* Ga2Se2Te [I41md, #109]: r2SCANh computed band gap 2.67 eV
* Bi4Mg4CaBa [Cmme, #67]: r²SCAN computed band gap 0.43 eV